We ran r2SCAN+rVV10 on the monoclinic ScAl$_{3}$N$_{4}$(010) [wurtzite (11-20)]/trigonal ZrSe$_{2}$(0001) interface and found that its work of separation (WoS) is 0.41 J/m^2, its closest atomic contact across the interface is 2.72 Å and its interface dipole potential step ΔV is -0.50 eV.
When the Si$_{0.75}$Ge$_{0.25}$/Si(110) heterostructure with an interfacial Ge or Si atom replaced by Pb (areal density 1.19 × 10¹⁴ cm⁻²) is calculated with r²SCAN (remark: the alloy is an ordered stand-in), the energy difference ΔE (Ge site in the bulk-like region of Si$_{0.75}$Ge$_{0.25}$ minus main interfacial site) is 0.06 eV and the energy difference ΔE (Si site in the bulk-like region of Si$_{0.75}$Ge$_{0.25}$ minus main interfacial site) is 0.03 eV.
When P41212 TeO2(101) on P42/mnm MgSb2O6(100) is calculated with r2SCAN+rVV10, the work of separation (WoS) is 0.80 J/m^2, the closest atomic contact across the interface is 1.97 Å and the interface dipole potential step ΔV is -0.63 eV.
We ran r2SCAN+rVV10 on P63/mmc Zr(0001) on Fm-3m K2O(111) and found that its closest atomic contact across the interface is 3.74 Å and its interface dipole potential step ΔV is 2.27 eV.
When interstitial F at the SiO$_{2}$/Si$_{0.75}$Ge$_{0.25}$(001) interface (areal density 1.66 × 10¹⁴ cm⁻²) is calculated with r²SCAN (remark: another sort of site lies lower; a lone dopant may differ; an idealized interface; this method failed its lab check), the interface segregation energy with respect to a bulk-like site in Si$_{0.75}$Ge$_{0.25}$ is -1.57 eV.
When the orthorhombic ZrSi$_{2}$(021)/hexagonal Cr$_{2}$AlC(0001) interface is calculated with r2SCAN+rVV10, the work of separation (WoS) is 4.41 J/m^2, the closest atomic contact across the interface is 2.24 Å and the contact potential is 0.16 eV.
We ran r²SCAN on V3Pt on N-terminated diamond(001) and found that its interfacial energy per unit area (γ$_{int}$) is 1.82 J/m^2.
We ran r2SCAN+rVV10 with HSE06 band edges on cubic Rb$_{2}$Te(110) on cubic InAs(110) and found that its valence band step from InAs to Rb$_{2}$Te is -0.93 eV and its conduction band step from InAs to Rb$_{2}$Te is 1.30 eV.
We ran r2SCAN+rVV10 on P6/mmm SrAg5(10-10) on Pmmn CuTe(001) and found that its work of separation (WoS) is 1.09 J/m^2, its closest atomic contact across the interface is 2.82 Å and its contact potential is -1.58 eV.
We ran HSE on Y in place of Ti at the interface of C49-TiSi2(131) on Si(111) (1.3×10¹⁴ per cm²) (remark: an idealized interface; the same calculation in r2SCAN failed its lab check) and found that its substitutional site energy on the Ti site in the first atomic layer of C49-TiSi$_{2}$, relative to the main interface site is 0.00 eV and its ΔE(X_Ti, bulk C49-TiSi$_{2}$), referenced to the main interface site is 1.61 eV.
We ran r2SCAN+rVV10 on monolayer h-BN on W(100) and found that its unrelaxed interfacial cleavage energy is 1.667 J/m^2, its equilibrium interlayer distance d$_{eq}$ is 2.343 Å, its contact work function is 4.212 eV and its vacuum level shift on adding the 2D layer is -0.825 eV.
When the trigonal SrMg$_{2}$N$_{2}$(0001)/cubic LaN(100) interface is calculated with r2SCAN+rVV10, the work of separation (WoS) is 0.99 J/m^2, the closest atomic contact across the interface is 2.09 Å and the interface dipole potential step ΔV is 0.06 eV.
When Re(0001) on Nb2O5(111) (B-type pentoxide structure) is calculated with r2SCAN+rVV10, the interlayer distance at the interface is 1.76 Å.
We ran r²SCAN on a HfSi/GaAs(100) Schottky junction and found that its interfacial energy per unit area (γ$_{int}$) is 0.96 J/m^2.
We ran r²SCAN on Ge impurity on the Ga site at the interface between TiN(111) and GaN(10$\bar{1}$0) (areal density 3.03 × 10¹⁴ cm⁻²) (remark: a nearly equal site gives another shift; a lone dopant may differ; an idealized interface; this method failed its lab check on Si and Ge) and found that its energy difference ΔE (Ga site in the bulk-like region of GaN minus main interfacial site) is 1.82 eV, its energy at the Ga site in the sixth atomic layer of GaN relative to the main interface site is 1.53 eV, its energy of the impurity replacing Ga in the third atomic layer of GaN with respect to the main interface site is 0.82 eV, its ΔE (substituting for Ga in GaN atomic layer 2, relative to the main interface site) is 0.00 eV, its total energy with the impurity replacing Ga in the first atomic layer of GaN minus that with it at the main interface site is 0.14 eV and its total energy with the impurity replacing Ti in the first atomic layer of TiN minus that with it at the main interface site is -0.01 eV.
When SiO$_{2}$/Si(111) abrupt interface with B substituted for Si (areal density 1.95 × 10¹⁴ cm⁻²) is calculated with HSE (remark: energies inside the insulator are largely the cost of charging the slab; an idealized interface; this method failed its lab check), the energy change on moving the impurity from the main interface site to a substitutional site in the silicon interior is 0.42 eV and the E(Si site, 2nd atomic layer of Si) − E(main interface site) is 0.00 eV.